Q: What does MACE-MPA-0 (machine-learned potential) give for fluorite-type stannic oxide [Fm-3m]?
A: The energy relative to the Fd-3m structure is 17.80 meV/atom.